Simulation summary

* amorphous InGaZnO4, Zn atom (bonded to 4 O; 3.43 Å from the defect) at an O vacancy holding one H (charge +1; as H on metal; the missing O was bonded to 1 In and 3 Zn; nearest metals Zn at 1.8 Å, Zn at 2.0 Å, In at 2.2 Å, Zn at 2.6 Å and Ga at 3.3 Å): LAK on r2SCAN geometries (remark: such values missed their lab check; a learned potential made the glass) nuclear quadrupole coupling constant C_Q of ⁶⁷Zn 19.8 MHz